Calculated properties

monoclinic V2ZrHfSe8 [C2/m, No. 12], 2D sheet, 1 ML by HSE06+D3(BJ) → magnetic moment 0.20 μB/atom
cubic Pt4LaCa [F-43m, No. 216], Au-for-Pt substitution (Au_Pt), 1/16 substitution by HSE12 → density of electronic states g(E) within roughly 0.4 eV on either side of the Fermi level 0.434 states/eV per atom
monoclinic Al4Te5S [Cm, No. 8] by DFT (PBEsol) → average electron effective mass 0.32 mₑ
chalcopyrite CuInS2 [I-42d], Cr substituting for In, 1 in 8 by PBEsol+DMFT → maximum PM-phase persistent d-shell moment 3.891 Bohr magnetons, max. d-shell μ_inst 4.042 Bohr magnetons